Computed values

formula & space group & case & functional & remark & ionization energy [eV] \\
\hline
AlCoCl6 & C2 & two-dimensional structure, 1 layer thick & r²SCAN+rVV10 & - & 7.53 \\
beta-Ni2P2O7 & - & (110)-oriented surface, film 14.9 angstroms in thickness & DFT-PBEsol & not the ground state & 6.41 \\